Computed values

At the DFT (r2SCAN) level, full-Heusler InZrNi2 shows a superconducting energy gap of 0.42 meV, a spread in the pairing gap Δ of 55 %, a London penetration depth λ_L of 61 nm, a coherence length of 110 nm, an electronic heat capacity coefficient renormalised by electron-phonon coupling of 12 mJ/(K² mol of formula units) and a N(E_F) for both spins of 0.79 per eV per atom. According to r2SCAN+rVV10, PdKPS4 (space group P42/mnm) has a frequency of the highest phonon mode of 609 cm⁻¹, a phonon band center of 238 cm⁻¹, a Θ_D from the first moment of the phonon DOS of 457 K, a widest phononic band gap of 120 cm⁻¹, a zero-point vibrational energy of 44.3 meV/atom and a gravimetric heat capacity at constant volume (298 K) of 0.497 J g⁻¹ K⁻¹.